compound  symmetry  system  method  remark  E_surf with the bulk solid and H2 molecules as reference states [J/m2]
(10-10) 4H-silicon carbide surface  P63mc  H-passivated thin film, t = 5.3 Å  LDA  doubtful: it includes the strain energy of another functional's geometry  -0.297